Task: estimate the r²SCAN result for Y8Pd2Au (space group C2/m).
Answer: mean Bader charge (Y) 1.11 e, mean Bader charge (Pd) -2.94 e and mean Bader charge (Au) -2.96 e

Task: estimate the r²SCAN result for SrCa2S3 (space group Immm).
Answer: bulk modulus 58 GPa

Task: estimate the r²SCAN result for antimony-121 Mössbauer spectra of Nb2Co2InSb (space group I-42d).
Answer: isomer shift against InSb (Sb) 3.16 mm/s, quadrupole coupling (Sb) -0.48 mm/s, field gradient Vzz (Sb) 1.10 ×10²¹ V/m² and field gradient's asymmetry (Sb) 0.00

Q: What does r²SCAN give for V6NiRu (space group Pm-3)?
A: The unscreened plasma energy of free electrons is 3.23 eV, the lowest plasmon is 11.20 eV, the plasmonic quality −ε1/ε2 at 633 nm is 0.30, the sunlight absorbed by an opaque piece is 32 %, the daylight through a 10 nm film is 13 % and the mean interband ε2 from 800 to 2500 nm is 72.

Q: What does r²SCAN+rVV10 shifted to the HSE06 gap give for As2O3 (space group P42/n)?
A: The refractive index at long wavelengths is 1.88, the electronic permittivity is 3.54, the refractive index at 589 nm is 1.93, the birefringence at long wavelengths is 0.129, the birefringence at 589 nm is 0.145 and the Abbe number is 28.
Measurements on As2O3 (claudetite) find a refractive index of 1.92 (biaxial crystal). Measurements on As2O3 (claudetite, P21/c) find a size of the birefringence of 0.14 (greatest minus least index).

Task: estimate the r²SCAN result for Y2MoMnSi2C (space group Cm).
Answer: largest spin moment within a sphere 2.22 μB

Task: estimate the r²SCAN result for BeSe (space group P63/mmc).
Answer: bulk over shear modulus 4.33, longitudinal sound speed 4.96 km/s, transverse sound speed 2.08 km/s, mean sound speed 2.36 km/s, Debye temperature 285 K and minimum lattice thermal conductivity 0.84 W/(m K)

Q: What does r²SCAN+rVV10 give for Cs2SeCl4 (space group I4/mmm)?
A: The energy above hull is 58 meV/atom, the cohesive energy is 2.90 eV/atom and the density is 3.18 g/cm³.

Q: What does r²SCAN give for Co3Pt (space group C2/m)?
A: The interband ε2 (0.5 eV) is 84, the interband ε2 (0.75 eV) is 63, the interband ε2 (1 eV) is 45, the interband ε2 (1.25 eV) is 37, the interband ε2 (1.5 eV) is 30 and the interband ε2 (2 eV) is 22.

Q: What does r²SCAN give for LaPd2Si (space group Cmcm)?
A: The states at the Fermi level is 0.59 per eV per atom.

Task: estimate the r²SCAN result for Ti5Cr (space group Cmmm).
Answer: mean Bader charge (Ti) 0.26 e and mean Bader charge (Cr) -1.30 e

Task: estimate the r²SCAN+U+rVV10 result for Fe(NO3)3·5H2O (space group P-1).
Answer: Curie Weiss temperature -1.4 K

Task: estimate the r²SCAN result for La4C7 (space group P21/c).
Answer: nearest neighbours (C–C) 1.32 Å and nearest neighbours (La–C) 2.57 Å

Task: estimate the r²SCAN+rVV10 result for C6H8K2O8 (space group P21/c).
Answer: calculated least direct gap 5.37 eV

Task: estimate the r²SCAN result for TiPdPt (space group Pnma).
Answer: reflectance (450 nm) 52 %, reflectance (550 nm) 54 %, reflectance (633 nm) 54 % and reflectance (650 nm) 54 %

Q: What does r²SCAN give for Sc6NpO12 (space group R-3)?
A: The distance to the next valence band of its spin is 0.66 eV and the distance to the valence top of the other spin is 0.62 eV.

Task: estimate the r²SCAN result for SrIr12B6 (space group R-3m).
Answer: states at Fermi level with spin-orbit coupling 0.65 per eV per atom

Task: estimate the r²SCAN result for Sc4Hf2C3S3 (space group C2/c).
Answer: plasma frequency 3.52 eV, rms Fermi velocity 5.09 ×10⁵ m/s, resistivity times mean free path 20.8 ×10⁻¹⁶ Ω m², lowest plasma frequency 0.71 eV, highest plasma frequency 4.30 eV and resistivity times mean free path along best axis 14.0 ×10⁻¹⁶ Ω m²

Q: What does HSE give for CsYCo2Br8 (space group C2/m)?
A: The calculated least direct gap is 3.78 eV.

Q: What does r²SCAN+rVV10 give for Ti3TeS5 (space group P3m1)?
A: The volume is 21 Å³ per atom.

Task: estimate the r²SCAN result for AmB4O8 (space group C2/c).
Answer: electron density of states mass 11 m_e, effective density of conduction states at 300 K 9.1e+20 per cm³, distance to the next conduction band of its spin 0.00 eV, distance to the conduction bottom of the other spin 2.19 eV, hole mass 6.7 m_e and hole density of states mass 5.0 m_e

Q: What does r²SCAN give for ordered Hf0.5Ti0.5CoCuAl (space group P-4m2)?
A: The largest spin moment within a sphere is 1.36 μB and the best other order less best altermagnet is -48 meV per magnetic atom.

Q: What does r²SCAN give for Y4SnCBi (space group Cmcm)?
A: The field gradient Vzz (Sn) is -7.14 ×10²¹ V/m², the field gradient's asymmetry (Sn) is 0.04, the field gradient Vzz (C) is 0.73 ×10²¹ V/m², the field gradient's asymmetry (C) is 0.04, the field gradient Vzz (Bi) is -17.4 ×10²¹ V/m² and the field gradient's asymmetry (Bi) is 0.12.

Q: What does r²SCAN+rVV10 give for RbAgHfSeS2 (space group P21/m)?
A: The field gradient Vzz (Hf) is -13.0 ×10²¹ V/m², the field gradient's asymmetry (Hf) is 0.50, the quadrupole coupling size (Hf) is 1056 MHz, the highest NQR line (Hf) is 220 MHz, the field gradient Vzz (Se) is 10.5 ×10²¹ V/m² and the field gradient's asymmetry (Se) is 0.67.